| Crystal | Symmetry | System | Theory | Remark | Result |
|---|---|---|---|---|---|
| KNa2Cu3P2 | R-3m | Ag substituting for Cu, 1 in 12 | PBE0 | - | computed widest gap near the Fermi level 1.906 eV; computed gap between filled and empty levels 1.906 eV |
| MgMn$_{2}$P$_{2}$O$_{8}$F$_{2}$ | P1, no. 1 | V$_\text{F}$ (q = 0) center (next to 1 Mg and 1 Mn), 30-atom host supercell | HSE | - | computed widest gap near the Fermi level 2.208 eV; computed gap between filled and empty levels 2.208 eV; net spin moment of the cell 17 μB; largest spin moment on one atom 4.247 μB |
| La-Pt-Pd-In compound LaPtPdIn | P$\bar{6}$m2, no. 187 | - | GGA-PBEsol | - | density of states within about 0.2 eV of the Fermi level 0.475 states/eV per atom; shear modulus (Hill average) 36.39 GPa; Young's modulus (Hill average) 97.88 GPa; elastic constant C11 168.2 GPa; elastic constant C12 100.0 GPa; elastic constant C13 71.76 GPa |
| Nb3Mo3PtAl | R3 | Hg substituting for Al, 1 in 4 | GGA-PBEsol | - | substitution energy 1.46 eV |
| BaCu$_{2}$P$_{2}$ (barium copper phosphide) | P4/nmm, no. 129 | (100) slab, t$_{film}$ = 6.3 Å | r²SCAN | - | density of states within about 0.2 eV of the Fermi level 0.533 states/eV per atom |
| Nb-W-Mo compound Nb$_{4}$W$_{3}$Mo$_{2}$ | P$\bar{3}$m1, no. 164 | - | r²SCAN+SOC | doubtful: it includes the strain energy of another functional's geometry | energy of formation -0.09 eV/atom |
| Pd6InSb | P-6m2 | - | MS1 | - | computed band gap 0.00 eV |
| TlTaSe$_{3}$ (thallium tantalum selenide) | Pnma, no. 62 | (001) slab, t$_{film}$ = 7.4 Å | GGA-PBEsol | - | ionization energy 5.04 eV |
| silver thioarsenate | I$\bar{4}$2m, no. 121 | (100) slab, t$_{film}$ = 8.4 Å | DFT-LDA | - | ionization energy 5.80 eV |
| Pb$_{5}$CdS$_{6}$ (lead cadmium sulfide) | P$\bar{3}$m1, no. 164 | - | GGA-PBEsol | - | hole mass (harmonic mean over directions) 0.191 m_e; shear modulus (Hill average) 27.66 GPa; Young's modulus (Hill average) 72.48 GPa; elastic constant C11 95.51 GPa; elastic constant C12 46.05 GPa |
| tetragonal NbVGe2Sb2 | #99 | neutral vanadium-on-Nb antisite, 24 atoms per supercell | r²SCAN | - | mean outward shift of the defect site's first shell of neighbours -0.036 Å; largest shift of a host atom 0.044 Å |
| Ta-Ir-Al compound TaIrAl | P$\bar{6}$2m, no. 189 | - | r²SCAN | - | density of states within about 0.2 eV of the Fermi level 0.362 states/eV per atom |
| Ca-Au-Zn-In compound Ca$_{3}$Au$_{4}$Zn$_{2}$In$_{2}$ | P$\bar{3}$m1, no. 164 | In$_\text{Au}$ (q = 0) center (3-fold site), 33-atom host supercell | r²SCAN | - | density of states within about 0.4 eV of the Fermi level 0.466 states/eV per atom |
| nickel germanide | P4/nmm, no. 129 | - | HLE17 | - | density of states within about 0.4 eV of the Fermi level 0.360 states/eV per atom |
| WAlO$_{4}$ (tungsten aluminum oxide) | C2/m, no. 12 | Pb$_\text{Al}$ center, site fraction 1/6 | HSE | - | lattice constant a 9.242 Å; lattice constant b 5.922 Å; lattice constant c 4.607 Å; mean distance from the doped site to its 6 nearest neighbours 2.311 Å; change in volume per atom 6.641 % |
| Ta$_{2}$S$_{3}$ (tantalum sulfide) | - | thin film exposing the (110) face, thickness: approx. 11 Å | r²SCAN | - | work function 3.40 eV |
| CuClI | P$\bar{1}$, no. 2 | (100) slab, t$_{film}$ = 12.1 Å | r²SCAN | - | surface energy 0.26 J/m2 |
| Ca$_{2}$Pt$_{3}$AgGe$_{4}$ (calcium platinum silver germanide) | P$\bar{4}$m2, no. 115 | V$_\text{Ca}$ (q = 0) center, 30-atom supercell, referenced to the pure elements | r²SCAN+SOC | - | defect formation energy 3.60 eV |
| Li$_{3}$Cu$_{2}$O$_{4}$ (lithium copper oxide) | C2/m, no. 12 | - | MACE-MPA-0 (machine-learned potential) | - | energy of formation -1.39 eV/atom |
| ZrSnTe$_{4}$ (zirconium tin telluride) | Cmc2$_{1}$, no. 36 | 2D sheet, 1-layer | HSE06+D3(BJ) | - | ionization energy 5.03 eV |
| tetragonal spinel GeCu$_{2}$O$_{4}$ | - | Zn$_\text{Cu}$ center, site fraction 1/8 | BEEF-vdW | not the ground state | net spin moment of the cell 6.987 μB; largest spin moment on one atom 0.613 μB |
| CaYSeS | R3m | (11-20) surface, 9.9 Å film | r²SCAN | - | surface energy 1.02 J/m2 |
| Ba-In compound Ba$_{2}$In | Pnma, no. 62 | (100) slab, t$_{film}$ = 11.7 Å | GGA-PBEsol | - | surface energy 0.43 J/m2 |
| Cd3HgZn3Te7 | Cm | - | r²SCAN | - | computed widest gap near the Fermi level 1.025 eV; computed gap between filled and empty levels 1.025 eV |